Formula & Symmetry & System & Functional & Result \\
\hline
Li2ZnGeO4 (lithium zinc germanate) & Pc & N-for-O substitution (site 3 of 4), with 12.5% nitrogen & DFT-PBEsol & net spin moment of the cell 1 μB; largest spin moment on one atom 0.525 μB \\
NbW(010) surface & Cmmm & t_film = 15.9 Å & DFT-PBE & density of states within about 0.2 eV of the Fermi level 0.807 states/eV per atom \\